Simulation summary

crystal, system, functional, remark, result
reaction Co(cyclo[CCHCHCHCH])(Cp)* → Co(Cp)* + cyclo[CCHCHCHCH]* on Al/Co-terminated CoAl(110), -, harmonic transition-state theory on rev-vdW-DF2, "this method missed its lab check on barriers; an adsorbate's ring lies on the surface, and has nearly left its metal; the program warned about an electronic state", log10 of the forward rate constant in s⁻¹ (200 °C) 4.0; log10 of the forward rate constant in s⁻¹ (300 °C) 5.6; log10 of the forward rate constant in s⁻¹ (400 °C) 6.8
reaction Ru(chd)(CO)3* + O* → Ru(chd)(CO)2* + CO2* on Ru(10-15) precovered with 5.9 O per nm², "1.69 nm² cell, chd: 1,3-cyclohexadiene", harmonic transition-state theory on r²SCAN+rVV10//rev-vdW-DF2, "the same calculation in rev-vdW-DF2 missed its lab check on clean surfaces' barriers; a ligand is bound by another atom than usual; the layer rearranges into a higher form than its reference, and a lower one may exist; an adsorbed state may be short-lived; the barrier may be far too high, as the path may not begin at the reactant's lowest pose; the search may have missed a lower arrangement of the layer; may be too fast, as any rise to the separated fragments isn't counted", "log10 of the forward rate constant in s⁻¹ (200 °C, per site at unit coverages) -3.7; log10 of the forward rate constant in s⁻¹ (300 °C, per site at unit coverages) -0.7; log10 of the forward rate constant in s⁻¹ (400 °C, per site at unit coverages) 1.4"
reaction Co(EtCp)2* → Co(EtCp)* + (EtCp)* on Co(0001), -, harmonic transition-state theory on optB88-vdW//rev-vdW-DF2, "the same calculation in rev-vdW-DF2 missed its lab check on barriers; the path may rise further; only an estimate, as no saddle converged", "log10 of the forward rate constant in s⁻¹ (200 °C) -2.0; log10 of the forward rate constant in s⁻¹ (300 °C) 0.5; log10 of the forward rate constant in s⁻¹ (400 °C) 2.3; log10 of the backward rate constant in s⁻¹ (300 °C, per site at unit coverages) -11.8; log10 of the reaction probability per collision from the gas (300 °C) -3.1"
the reaction CCH2CHCCCHCHC* + O* → CCHCHCCCHCHC* + OH* on Ir(100), -, harmonic transition-state theory on rev-vdW-DF2, this method missed its lab check on barriers; a much lower path may exist, "log10 of the forward rate constant in s⁻¹ (200 °C, per site at unit coverages) 0.1; log10 of the forward rate constant in s⁻¹ (300 °C, per site at unit coverages) 2.5; log10 of the forward rate constant in s⁻¹ (400 °C, per site at unit coverages) 4.2; log10 of the backward rate constant in s⁻¹ (300 °C, per site at unit coverages) 0.4"
"decomposition of adsorbed cyclo[CH2CH2CH2CHCHCH] to adsorbed 1,3-cyclohexadiene and adsorbed H on Pt(111)", "chd: 1,3-cyclohexadiene", harmonic transition-state theory on RPBE//rev-vdW-DF2, -, "log10 of the forward rate constant in s⁻¹ (200 °C) 4.0; log10 of the forward rate constant in s⁻¹ (300 °C) 5.6; log10 of the forward rate constant in s⁻¹ (400 °C) 6.8; log10 of the backward rate constant in s⁻¹ (300 °C, per site at unit coverages) 4.9"
MoOF4* dissociation to MoOF3* + F* on B/Mo(110) with 23.2 B atoms/nm², periodic surface cell of 1.12 square nanometres, harmonic transition-state theory on RPBE//rev-vdW-DF2, "DFT didn't follow the whole path; may be too fast, as any rise to the separated fragments isn't counted", log10 of the forward rate constant in s⁻¹ (200 °C) 9.9; log10 of the forward rate constant in s⁻¹ (300 °C) 10.3; log10 of the forward rate constant in s⁻¹ (400 °C) 10.6; log10 of the reaction probability per collision from the gas (300 °C) -6.8
reaction Ti(CH3)2Cp2* → Ti(CH3)2(Cp)* + (Cp)* on Si-terminated C54-TiSi2(111) precovered with 5.5 I per nm², periodic surface cell of 1.82 square nanometres, harmonic transition-state theory on rev-vdW-DF2, "this method missed its lab check on clean surfaces' barriers; the surface itself rearranges; DFT didn't follow the whole path; may be too fast, as any rise to the separated fragments isn't counted", log10 of the forward rate constant in s⁻¹ (200 °C) -2.8; log10 of the forward rate constant in s⁻¹ (300 °C) -0.1; log10 of the forward rate constant in s⁻¹ (400 °C) 1.7
the reaction SiH3N(CH3)2* → SiH2N(CH3)2* + H* on Mo/Si-terminated tetragonal MoSi2(110), -, harmonic transition-state theory on rev-vdW-DF2, this method missed its lab check on barriers, "log10 of the forward rate constant in s⁻¹ (200 °C) 9.8; log10 of the forward rate constant in s⁻¹ (300 °C) 10.2; log10 of the forward rate constant in s⁻¹ (400 °C) 10.4; log10 of the backward rate constant in s⁻¹ (300 °C, per site at unit coverages) 9.2; log10 of the reaction probability per collision from the gas (300 °C) 0.0"